crystal  case  method  remark  thermodynamic charge-state transition energy (+3/+2) measured from the valence band top of amorphous ZrO$_{2}$ [eV]
O-deficient site (V_O) with 2 H added, close to the a-ZrO$_{2}$/a-Al$_{2}$O$_{3}$ interface  at a depth of 0.1 Å in amorphous Al$_{2}$O$_{3}$ from interface 1  HISS  one site in one model; a metastable level in HSE06; the glass itself may hold the carrier; the passivant doesn't stay bonded at the defect; the same calculation in HSE06 missed its lab check  0.96